Calculated properties

Within HSE, a sheet of ScSb3Se4Te2 [Cm] (1 layer) is found to have a computed band-gap energy of 1.33 eV.